Simulation summary

- Na2MgGeO4 (No. 12): PBEsol avg. distance from Na to its 6 NNs 2.370 Å